## SrSi2-type barium disilicide, biaxially strained by +2.4% in the (001) plane
r2SCAN meta-GGA results
crystallographic density Dx: 4.077 g/cm^3
mean nearest-neighbor separation: 2.770 Å
d_min(Si–first shell): 2.468 Å
longest Si bond length in the first coordination shell: 2.491 Å
strain component in the direction normal to (001): -1.804 %
lab value: unstrained BaSi2 (orthorhombic BaSi2 type, Pnma): density 3.54 g/cm³

## Ti4ZnC2P [P-6m2]
DFT (PBEsol) results
c33: 260.4 GPa
c44: 68.48 GPa
ν (Hill average): 0.283
polycrystalline longitudinal sound velocity: 7.099 km s⁻¹
transverse wave speed cT in a polycrystalline solid: 3.904 km s⁻¹
elastic-constant Debye temperature TD: 553.2 K

## Ga2AlBSb4 [I-42m]
HSE06 hybrid DFT results
computed lowest direct bandgap: 1.278 eV

## KRbNa2Se2 [P4mm]
DFT (PBEsol) results
orientationally averaged refractive index in the long-wavelength limit: 1.998